Simulation summary

alpha-Al₂O₃ (R3̄c), V(O)–Ga(Al) pair, spin-polarized, total moment 1 μB at charge state +1 and 0 μB at charge state 0
functional: DFT-HSE06
remark: one charge is never the lowest (negative U); such values missed their lab check
relaxation energy in charge state +1, from the equilibrium geometry of charge state 0: 1.78 eV
mean number of phonons emitted (Huang–Rhys factor) on relaxing in charge state +1 from the charge 0 geometry: 51
effective phonon energy at charge +1, +1/0 configuration coordinate: 29 meV
relaxation energy in charge state 0, from the equilibrium geometry of charge state +1: 1.84 eV
mean number of phonons emitted (Huang–Rhys factor) on relaxing in charge state 0 from the charge +1 geometry: 54
effective phonon energy at charge 0, +1/0 configuration coordinate: 29 meV

monoclinic HfO₂ (P2₁/c), V(O)–Sr(Hf) pair, at the O site with 3 Hf neighbors (average distance 2.08 Å), spin moment 0 μB in the +2 charge state and 1 μB in the +1 charge state, with the +2 charge state in a metastable structure
functional: DFT-r2SCAN
remark: may be a broken-symmetry spin state; one charge is never the lowest (negative U); one charge would lose its carrier to a band; such values missed their lab check
relaxation energy in charge state +1, from the equilibrium geometry of charge state +2: 0.40 eV